rhombohedral MnPtNi$_{2}$ in R$\bar{3}$m | GGA-PBEsol (remark: not the ground state) | mean Fermi velocity 2.410 10⁵ m/s | spin polarisation near the Fermi level -1.76 % | largest spin moment on one atom 2.800 μB
trigonal TiMoN$_{2}$ in P$\bar{3}$m1 | PW91 | mean Fermi velocity 3.611 10⁵ m/s
delafossite PdCoO2 in R-3m | GGA-PBEsol | mean Fermi velocity 4.137 10⁵ m/s
orthorhombic Ag$_{2}$InSn in Cmmm, biaxially strained by -1% in the (010) plane | r2SCAN+rVV10 | mean Fermi velocity 11.95 10⁵ m/s
CuTlO2 in R-3m | rVV10+U | mean Fermi velocity 2.029 10⁵ m/s
hexagonal zirconium nitride in P6$_{3}$/mmc, +0.75% [11$\bar{2}$0] uniaxial strain | AM05 (remark: doubtful) | mean Fermi velocity 4.786 10⁵ m/s
Ag3Sb in Pmm2, +1% biaxial strain in the (100) plane | GGA-PBE (remark: doubtful) | mean Fermi velocity 8.394 10⁵ m/s | energy relative to the unstrained cell 1.337 meV/atom
cubic silver in Fm$\bar{3}$m | GGA-PBEsol | mean Fermi velocity 13.84 10⁵ m/s | shear modulus (Hill average) 34.01 GPa | Young's modulus (Hill average) 92.92 GPa | elastic constant C11 135.9 GPa | elastic constant C12 105.3 GPa | elastic constant C44 57.59 GPa; vs experiment: shear modulus = 30.3 GPa (fcc), Young's modulus = 82.7 GPa (fcc), C11 = 124 GPa (A1, single crystal, 298 K, adiabatic), C12 = 93.4 GPa (fcc, 298 K), C44 = 46 GPa (cubic, single crystal, 298 K)
cubic PbGe in F$\bar{4}$3m, external pressure of 4.5 GPa | DFT-LDA (remark: doubtful) | mean Fermi velocity 8.361 10⁵ m/s
L12 Pd$_{3}$Au in Pm$\bar{3}$m | GGA-PBEsol (remark: doubtful) | mean Fermi velocity 2.557 10⁵ m/s
hexagonal NiCu in P$\bar{6}$m2 | GGA-PBEsol (remark: doubtful) | mean Fermi velocity 3.914 10⁵ m/s
simple cubic bismuth in Pm$\bar{3}$m | rSCAN (remark: doubtful) | mean Fermi velocity 17.46 10⁵ m/s
α-nickel(II) sulfide in P6$_{3}$/mmc, +2% [1$\bar{1}$00] uniaxial strain | DFT-LDA (remark: doubtful) | mean Fermi velocity 3.550 10⁵ m/s
tetragonal Tl$_{2}$SbBi in P4/mmm | PBE+D3 (remark: doubtful) | mean Fermi velocity 6.521 10⁵ m/s
hexagonal close-packed zirconium | GGA-PBE (remark: doubtful) | mean Fermi velocity 3.047 10⁵ m/s
rhombohedral PbZrCSe in R3m | rev-vdW-DF2 | mean Fermi velocity 2.530 10⁵ m/s